Calculated properties

Q: What does HSE give for Cu<sub>Si</sub> in zinc-blende Ge<sub>0.5</sub>Si<sub>0.5</sub>?
A: The nearest-neighbour Cu–Ge distance, charge state +1 is 2.35 Å, the displacement of Cu from the lattice site in charge state +1 is 0.12 Å, the nearest-neighbour Cu–Ge distance, charge state 0 is 2.31 Å, the displacement of Cu from the lattice site in charge state 0 is 0.06 Å, the nearest-neighbour Cu–Ge distance, charge state -1 is 2.29 Å and the displacement of Cu from the lattice site in charge state -1 is 0.02 Å.